Within r2SCAN, NaMgAs (R3̄m) is found to have a calculated lowest direct bandgap of 1.673 eV.
Within HSE06, Hg₃NI₃ (Pm) is found to have a calculated lowest direct bandgap of 0.730 eV.